GaAl3PAs3 in Amm2, +3% (001) biaxial strain
functional: DFT (PBEsol)
ΔE vs. the undeformed cell: 13.16 meV per atom
mean in-plane stress σ∥ (positive = tensile): 3.093 GPa

Na2LiBrI2 in Cmcm
functional: r2SCAN meta-GGA
mean interatomic distance between lithium and its 6 nearest neighbouring atoms: 3.057 Å

LaAu4Pd in F-43m
functional: HISS
average volume per atom: 20.0 Å^3/atom

Rb3ScAl2Sb3H3 in R3
functional: DFT (PBEsol)
transverse sound velocity vt of the polycrystalline aggregate: 1.756 km s⁻¹
Debye temperature from elastic constants: 193.4 K

B4NP2As in R3m
functional: r²SCAN0
average volume per atom: 10.6 Å^3/atom

YSi2NbO8 in I-4m2, at the lattice parameters of LaSi2NbO8
functional: HSE06 hybrid DFT
calculated minimum direct band gap: 3.919 eV

In6N3PAs2 in P31m, pressure: 6 GPa
functional: PET-MAD-S 1.6 (machine-learned potential)
average volume per atom: 19.8 Å^3/atom

Ba2Ru4Ge2AsP in Amm2
functional: r2SCAN meta-GGA
average DOS within approximately ±0.4 eV of the Fermi level: 0.468 states/eV per atom
highest Γ-point phonon frequency of the simulation cell: 395.0 cm-1